Calculated properties

We ran r2SCAN+rVV10 on orthorhombic Mg3PON3(010) surface in No. 31 and found that its surface formation energy is 1.8 J/m^2.

We ran r²SCAN on the (20-1) surface of AgSn7Ge16O48 in C2 and found that its surface formation energy is 0.9 J/m^2.